DFT results

crystal & space group & case & functional & mean distance to the closest neighbouring atom [Å] & film thickness t from the outermost nuclear positions [Å] & shortest interatomic distance [Å] \\
\hline
MgCd₂HgTe₄ & R3m & (11-20) surface, 11.5 Å film & HSE06 & 2.783 & 9.720 & 2.732 \\
La3Pt2In3 & P-62m & (10-10) surface, 20.2 Å film & r2SCAN & 3.015 & 18.97 & 2.901 \\
HfWS₄ & P2₁ & (001) surface, 11.7 Å film & PBEsol & 2.412 & 11.46 & 2.316 \\
Sc3Zn2Ga & P-3m1 & (11-20) surface, 4.7 Å film & r2SCAN & 2.827 & 2.638 & 2.807 \\
ordered In₀.₂₅Al₀.₇₅Sb & R3m & (11-20) surface, 8.8 Å film & HSE06 & 2.677 & 7.668 & 2.646 \\
ScPt₂Si₂ & P4/nmm & (100) surface, 11.6 Å film & r2SCAN & 2.485 & 10.50 & 2.310 \\
GdPt2Si2 & P4/nmm & (100) surface, 4.2 Å film & PBEsol & 2.481 & 2.451 & 2.354 \\
Sc2Cu2Zn3 & C2/m & (100) surface, 12.5 Å film & r2SCAN & 2.512 & 10.56 & 2.454 \\
Ni & Fm-3m & (311) surface, 11.5 Å film & PBEsol & 2.401 & 10.21 & 2.367 \\
Fr₂Na₃Br₅ & C2/m & (010) surface, 9.3 Å film & HSE06 & 2.976 & 7.681 & 2.763 \\
AgCu₄Zn₅ & P4/mmm & (101) surface, 11.2 Å film & r2SCAN & 2.527 & 10.16 & 2.452 \\
CeGa₂ & P6/mmm & (11-20) surface, 8.4 Å film & PBEsol & 2.714 & 6.615 & 2.454 \\